HSE06 predicts that BaScGeF in P4/nmm has a calculated band-gap energy of 1.4 eV.

PBEsol gives InGa₄AsBi₄ in R3m a C33 of 80.06 GPa, a C44 of 17.48 GPa, an isotropic Poisson ratio (VRH) of 0.306, a v_L (polycrystal) of 3.128 km s⁻¹, a polycrystalline transverse sound velocity of 1.654 km s⁻¹ and a Debye temperature Θ_D from the average sound velocity of 175.1 K.

HSE06 gives HfTa₅N₆ in P6̄m2 an average DOS within approximately ±0.4 eV of the Fermi level of 0.135 states/eV per atom.

PBEsol gives Mg₃AuAg₂ in P4/mmm a frequency of the lowest Γ-point optical mode (negative values denote imaginary frequencies) of 69.65 cm^-1, an e-ph resistivity at room temperature (I ∥ ab) of 4.931 μΩ-cm, a phonon resistivity ρ_ph parallel to c at room temperature of 5.339 μΩ-cm, an e-ph coupling constant of 0.267 and a mean free path of electrons at room temperature of 20.52 nm.

HSEsol gives BaPt₃Cu₂ in P6/mmm (remark: without LO-TO splitting) a top zone-centre optical mode of 251 cm^-1.

TPSS gives WPd₂Ag in P4/mmm (+1.5% biaxial strain in the (001) plane, other dimensions held) a calculated band-gap energy of 0.0 eV.

rev-vdW-DF2 gives LaPtGe2Sn in I4mm an E_form of -0.6 eV per atom.

PBEsol gives K₂HgSe in Fm3̄m (remark: without LO-TO splitting) a top zone-centre optical mode of 125 cm^-1.

LDA predicts that yttrium hypocarbide electride (remark: without LO-TO splitting) has a top zone-centre optical mode of 405 cm^-1.

r2SCAN gives In₄N₃P in Cm an E_form of -0.1 eV per atom.

r2SCAN gives In₂Al₂AsSb₃ in P3m1 a frequency of the lowest Γ-point optical mode (negative values denote imaginary frequencies) of 33.02 cm^-1.

AM05 predicts that In₂Al₅Sb₇ in R3m has an electron effective mass of 0.06 m₀.